Calculated properties

According to DFT-PBEsol, TaYN₂ [Pnma] has a volume of 12.3 Å³ per atom. At the r2SCAN+D3(BJ) level, BaPbI [R-3m] shows a volume of 43.8 Å³ per atom. At the DFT-r2SCAN level, Al₁₅AgNi₂Ti₃ [Cm] shows a volume of 15.5 Å³ per atom. According to DFT-PBEsol, HgPb₂O₂Cl₂ [C2/m] has a volume of 21.6 Å³ per atom. According to DFT-r2SCAN, IrY₃O₇ [Cmcm] has a volume of 12.7 Å³ per atom. According to DFT-HSE06, GaAlSc₆Y₂N₁₀ [C2] has a volume of 11.6 Å³ per atom. At the PET-MAD-S 1.6 (machine-learned potential) level, Cd2Zn4S2Te3Se [Cm] shows a volume of 26.4 Å³ per atom. At the EAM (force field) level, Ni₂PtFe [Pm] shows a volume of 11.6 Å³ per atom. At the DFT-PBEsol level, RuLaNAs [P4/nmm] shows a volume of 16.9 Å³ per atom. At the DFT-HSE06 level, Al₄InPAs₄ [Cm] shows a volume of 23.4 Å³ per atom. According to DFT-HSE06, AuBiTe3 [Cmc21] has a volume of 34.5 Å³ per atom. According to DFT (LDA), Sr₃Al₃SiGeNbO₁₄ [P3] has a volume of 12.4 Å³ per atom.